Crystal & Space group & Case & Method & Largest spin moment on one atom [μB] \\
\hline
ZnVO$_{3}$ & P$\bar{1}$ & (001) facet, 5.0 Å film & vdW-DF-C09 & 0.940 \\
Y2MnAsO8 & I-4m2 & (100) surface, 10.6 Å film & HSE06 & 1.609 \\